Computed values

formula	system	theory	remark	log10 of the backward rate constant in s⁻¹ (300 °C, per site at unit coverages)
the reaction O2* → 2 O* on Al-terminated RuAl(100) precovered with 16.7 O per nm²	1.07 nm² cell	harmonic transition-state theory on RPBE//rev-vdW-DF2	the surface itself rearranges; the layer rearranges into a lower form than its reference; the layer has a lower arrangement that the search missed; the barrier may be too high, as the path starts above the reactants' lowest state; counts from the reactant's rearranged layer; the top may be too high, as its layer is in a higher form than the reactant's; no saddle was found on the path	-63.1
NH₃* dissociation to NH₂* + H* on N/Rh(111) with 6.0 N atoms/nm²	supercell area of 1.01 nm²	harmonic transition-state theory on rev-vdW-DF2	this method missed its lab check on clean surfaces' barriers; the layer rearranges into a lower form than its reference; the layer has a lower arrangement that the search missed	5.6